HSE06 on r2SCAN geometries gives an O atom (bonded to 2 In and 2 Zn at 1.98 to 2.19 Å) in InGaZnO₄ in a low-density amorphous state at 5.53 g/cm³ (defect-free, melt-quenched sample 1) (remark: such values missed their lab check; a learned potential made the glass) a ¹⁷O quadrupole coupling C_Q (eQV_zz/h) of -4.26 MHz.